Simulation summary

Within r2SCAN+rVV10, the band of the bend of OH bonded to Si (mixed with the Si-O stretch of OH bonded to Si; motion of the slab's own bonds; the higher in wavenumber of 2 such; one mode per cell) at the reacting site before the step O-H* + SiPh(OMe)3 → O-SiPh(OMe)2* + MeOH on SiO2 (amorphous, surface OH: 4.1 nm⁻²) (cell area 1.5 nm²) (remark: one small patch, and a learned potential made the glass; less sure, as it couples to atoms that were held) is found to have a fraction of the band's vibrational character from the assigned motion of 61 %.

Within r2SCAN+rVV10, the band of the rock of CH3 bonded to N (mixed with the antisymmetric deformation of CH3 bonded to N; the highest in wavenumber of 3 such; one mode per cell) at the reacting site after the step O-H* + SiMe2(NMe2)2 → O-SiMe2(NMe2)* + HNMe2 on hydroxylated α-Al2O3(0001) surface with 15.3 bridging OH groups per nm² (cell area 1.4 nm²) (remark: the product may have lower forms) is found to have a fraction of the band's vibrational character from the assigned motion of 63 %.

The band of the wag of NH2 bonded to two Si (one mode per cell) at the reacting site before the step N-MoF5* + N2H4 → N-MoF4(NHNH2)* + HF (earlier: MoF6 binds at N-H and loses F as HF; one surface proton had also moved) on β-Si3N4(0001) with 6.0 NH2 and 6.0 NH per nm² (1.5 nm² cell) was studied in r2SCAN+rVV10, where its fraction of the band's vibrational character from the assigned motion equals 79 %.

Within r2SCAN+rVV10, the band of the rock of CH3 bonded to C (mixed with the rock of CH3 bonded to N; rock of CH2 bonded to C and N; the highest in wavenumber of 4 such; one mode per cell) at the reacting site after the step Hf(NEtMe)4 → Hf(NEtMe)3* + NEtMe* on clean Si(100)-p(2×2) with buckled dimers (cell area 1.2 nm²) (remark: the product may have lower forms) is found to have a fraction of the band's vibrational character from the assigned motion of 24 %.

Within r2SCAN+rVV10, the band of the bend of CH bonded to two C (mixed with the skeletal bend at CH bonded to two C; skeletal bend at C bonded to two C and N; the 9th highest in wavenumber of 9 such; one mode per cell) at the reacting site after the step OH* + aniline → NHPh* + H2O on hydroxylated (-111)-oriented monoclinic HfO2 surface with 2.3 × 10¹⁴ terminal and 2.3 × 10¹⁴ bridging OH per cm² (cell area 1.3 nm²) (remark: the product may have lower forms) is found to have a fraction of the band's vibrational character from the assigned motion of 45 %.